Computed values

rev-vdW-DF2 gives Ag1 Cu3 Pt2 [Amm2] a density of electronic states g(E) within roughly 0.2 eV on either side of the Fermi level of 0.360 states/eV per atom. PBE+D3(BJ) predicts that a (001) film of Cu (about 11 Å thick, with Au for the outermost Cu) has a density of electronic states g(E) within roughly 0.2 eV on either side of the Fermi level of 0.295 states/eV per atom. PBE predicts that the (11-20) facet of Al1 C1 Nb1 Ti1 [P-3m1] (d_slab = 7.7 Å) has a density of electronic states g(E) within roughly 0.2 eV on either side of the Fermi level of 0.649 states/eV per atom. r2SCAN predicts that the (100) facet of Co1 Ni6 [C2/m] (d_slab = 14.9 Å) has a density of electronic states g(E) within roughly 0.2 eV on either side of the Fermi level of 1.094 states/eV per atom, a degree of spin polarisation around E_F of -73.09 % and a maximum local spin moment of 1.924 Bohr magnetons.